When K4PdP2S8 (space group No. 2) is calculated with r2SCAN and r2SCAN+rVV10, the low-frequency dielectric constant is 7. We ran r2SCAN on MgSiO3 (space group Pbcn) and found that its low-frequency dielectric constant is 7. When MgSiO3 (phase not stated) is measured, the static permittivity is 6 (ceramic, at 1 MHz). When SrYCuSe3 (space group Cmcm) is calculated with r2SCAN, the low-frequency dielectric constant is 15. We ran r2SCAN and HSE06 on CuUO4 (copper(II) uranate) (space group No. 14) and found that its low-frequency dielectric constant is 13.